According to mBEEF, substitutional Sb on the Sn site (Sb_Sn) in trigonal SnIn4Ag3 [P3m1, no. 156] (1 of 4 replaced) (remark: doubtful: it includes the strain energy of another functional's geometry) has a substitution energy of 0.08 eV. According to MACE-MPA-0 (machine-learned potential), substitutional Al on the Ni site (Al_Ni) in tetragonal NiTi2B2 [P4/mbm, no. 127] (1 of 8 replaced) has a substitution energy of 0.18 eV. At the r2SCAN meta-GGA level, substitutional Hg on the In site (Hg_In) in tetragonal InMnTi2 [P4/mmm, no. 123] (1 of 8 replaced) shows a substitution energy of 0.24 eV. At the HSE06 hybrid DFT level, substitutional Co on the Ir site (Co_Ir) in monoclinic NiIr2La2 [C2/m, no. 12] (1 of 12 replaced) (remark: doubtful: it includes the strain energy of another functional's geometry) shows a substitution energy of 2.10 eV. According to HSE06 hybrid DFT, I substituting for Te in Pd2Te3 [R-3c] (1 in 18) has a substitution energy of 0.33 eV. At the rMS-RPBEl level, substitutional Zn on the Al site (Zn_Al) (next to 11 Al and 1 Ge) in tetragonal Al8Ge [I4/mmm, no. 139] (1 of 24 replaced) (remark: doubtful: it includes the strain energy of another functional's geometry) shows a substitution energy of 0.01 eV. At the PET-OMat-S (machine-learned potential) level, In substituting for Mg (site 2 of 3) in MgZnO2 [P3m1] (1 in 9) shows a substitution energy of 3.59 eV. According to DFT (PBEsol), substitutional Ru on the Si site (Ru_Si) in trigonal TaSi2 [P3212, no. 153] (1 of 18 replaced) has a substitution energy of 1.79 eV. At the HSE06 hybrid DFT level, Pb substituting for Al in V3Al2C [P4132] (1 in 8) (remark: doubtful: it includes the strain energy of another functional's geometry) shows a substitution energy of 2.70 eV. At the SevenNet-l3i5 (machine-learned potential) level, Se substituting for S (site 2 of 6) in Hf5S6Te4 [P3m1] (1 in 18) (remark: doubtful: it includes the strain energy of another functional's geometry) shows a substitution energy of 0.28 eV. At the rev-vdW-DF2 level, substitutional Sb on the Se site (Sb_Se) (site 4 of 4) in monoclinic TaZr2HfSe8 [C2/m, no. 12] (1 of 16 replaced) (remark: doubtful: it includes the strain energy of another functional's geometry) shows a substitution energy of 2.21 eV. At the rev-vdW-DF2 level, substitutional Sb on the Te site (Sb_Te) (site 1 of 2) in triclinic Pt5S2Se6Te2 [P1, no. 1] (1 of 4 replaced) (remark: doubtful: it includes the strain energy of another functional's geometry) shows a substitution energy of 0.27 eV. According to r2SCAN meta-GGA, substitutional Au on the Co site (Au_Co) in tetragonal CuCo2Si2 [P4/mbm, no. 127] (1 of 12 replaced) has a substitution energy of 2.61 eV. According to DFT (PBEsol), substitutional Lu on the Sc site (Lu_Sc) (4-fold site) in orthorhombic Sc5Si2Sb [Fmmm, no. 69] (1 of 20 replaced) has a substitution energy of 0.30 eV. According to HSE06 hybrid DFT, substitutional In on the Ge site (In_Ge) (site 1 of 3) in monoclinic Ge3Si2 [C2/c, no. 15] (1 of 18 replaced) (remark: doubtful: it includes the strain energy of another functional's geometry) has a substitution energy of 1.30 eV. At the DFT-LDA level, substitutional P on the S site (P_S) in rhombohedral In5Te2Se2S [R3m, no. 160] (1 of 4 replaced) (remark: doubtful: it includes the strain energy of another functional's geometry) shows a substitution energy of 0.71 eV. According to HSE06 hybrid DFT, substitutional Ir on the Pd site (Ir_Pd) in orthorhombic PdSe2 [Pbca, no. 61] (1 of 8 replaced) (remark: doubtful: it includes the strain energy of another functional's geometry) has a substitution energy of -0.72 eV. At the r2SCAN meta-GGA level, substitutional Mg on the Si site (Mg_Si) (next to 6 Si) in rhombohedral GeSi7 [R-3m, no. 166] (1 of 28 replaced) shows a substitution energy of 0.00 eV. At the r2SCAN meta-GGA level, substitutional Ge on the As site (Ge_As) (site 1 of 4) in orthorhombic AlGa7As8 [Cmm2, no. 35] (1 of 16 replaced) (remark: doubtful) shows a substitution energy of 1.37 eV. According to DFT (PBEsol), substitutional As on the Pd site (As_Pd) in cubic AlPd [P213, no. 198] (1 of 16 replaced) (remark: doubtful) has a substitution energy of 2.64 eV. According to MACE-MPA-0 (machine-learned potential), substitutional Fe on the vanadium site (Fe_V) in rhombohedral VTiZr2N4 [R3m, no. 160] (1 of 4 replaced) has a substitution energy of 2.30 eV. At the HSE06 hybrid DFT level, substitutional Sn on the Sb site (Sn_Sb) (site 2 of 2) in rhombohedral B5P2AsSb2 [R3m, no. 160] (1 of 6 replaced) (remark: doubtful: it includes the strain energy of another functional's geometry) shows a substitution energy of 0.87 eV. At the DFT-LDA level, substitutional In on the Cd site (In_Cd) in rhombohedral SnCdAsSb [R3m, no. 160] (1 of 7 replaced) (remark: doubtful: it includes the strain energy of another functional's geometry) shows a substitution energy of -0.15 eV. At the OFR2 level, substitutional Cd on the In site (Cd_In) (6-fold site) in inverse spinel In2MgO4 [Imma, no. 74] (1 of 8 replaced) (remark: doubtful: it includes the strain energy of another functional's geometry) shows a substitution energy of 3.01 eV.